With HISS, we obtain for an O vacancy in the near-interface region of SiO<sub>2</sub> on strained Si<sub>0.75</sub>Ge<sub>0.25</sub>(001) (matched to Si) (2.0 Å into the amorphous SiO2 from interface 1, total charge 0, reaction: Si-Si + HF → Si-F + H-Si) (remark: one path at one site in one model; may include a change elsewhere in the stack; not checked against measurements) an energy of the reaction-path starting point relative to the neutral site and HF at infinite separation of -0.06 eV, a saddle-point energy relative to the neutral site and HF at infinite separation of 1.13 eV and a ΔE<sub>FS</sub> vs. neutral site + HF(g) of -1.82 eV.
Calculations on an O vacancy near the interface of GeO2 on Ge(001) (1.9 Å into the amorphous GeO2 from interface 1, total charge 0, reaction: Ge-Ge + HF → Ge-F + H-Ge) with r²SCAN+rVV10 (remark: one path at one site in one model; an end point may not be fully relaxed; not checked against measurements) yield an energy of the reaction-path starting point relative to the neutral site and HF at infinite separation of -0.52 eV and a saddle-point energy relative to the neutral site and HF at infinite separation of 1.26 eV.